crystal & space group & method & remark & volume per atom [A^3/atom] \\
\hline
Mn5Mo2 & I4/mmm & r2SCAN & doubtful & 14.6 \\